amorphous InGaZnO4 with a surface OH density of 6.9 nm⁻², surface Zn atom (bonded to 4 O, and to Cl of the adsorbate; 3.4 Å below the adsorbate-free surface's top heavy atom) beside intact adsorbed SiCl4, coverage 0.86 × 10¹⁴ cm⁻² by r2SCAN ΔSCF on r2SCAN+rVV10 geometries (remark: its lab check passed, but had no case like this; one small patch, and a learned potential made the glass; the surface is metastable, as it has a lower form; at best metastable, as a reacted form is lower) => ΔEB(Zn 2p3/2) relative to the substrate line 0.25 eV, ΔBE_initial(Zn 2p3/2) vs. substrate peak 0.11 eV, ΔBE_final(Zn 2p3/2) vs. substrate peak 0.14 eV